DFT results

r2SCAN+rVV10 predicts that a lanthanum tristannide (100) [Pm-3m]/strontium oxide (100) [Fm-3m] junction has a minimum distance across the interface d_min of 2.39 Å and a dipole-induced potential shift at the interface of 2.29 eV.